DFT results

Calculations on Fe2PtPdNi8 in Pm (-3% uniaxial strain parallel to [001]) with GGA-PBE yield a unit-cell edge length a of 5.125 Å, a unit-cell edge length b of 3.665 Å, a c lattice constant of 7.863 Å, a crystallographic density Dx of 10.34 g cm⁻³, an average nearest-neighbor distance ⟨dNN⟩ of 2.439 Å and a shortest bond length from Pt to its first coordination sphere of 2.515 Å.

Calculations on a two-dimensional crystal of BiSbS3 (cell parameters taken from BiSbSe3) with GGA-PBE (remark: doubtful) yield an ionisation energy of 6.3 eV.